Within mBEEF, ZnPtH$_6$ (R$\bar{3}$) is found to have a calculated E$_{gap}$ of 0.44 eV.

LaLuAg$_2$Cu$_2$Zn$_6$ (Imm2) (under biaxial strain of -0.8% in the (010) plane) was studied in HSE06, where its density of electronic states g(E) within roughly 0.4 eV on either side of the Fermi level equals 0.386 states/eV per atom, its E(ε) − E(0) equals 1.147 meV atom⁻¹ and its average in-plane stress (tensile positive) equals -1.285 GPa.

TiIr7 (Fm-3m) was studied in optB88-vdW, where its density of electronic states g(E) within roughly 0.2 eV on either side of the Fermi level equals 0.662 states/eV per atom.

Within r2SCAN, HfW$_4$VN$_6$ (P3m1) (in the unit cell of HfTi$_4$VN$_6$) is found to have a calculated E$_{gap}$ of 0.00 eV.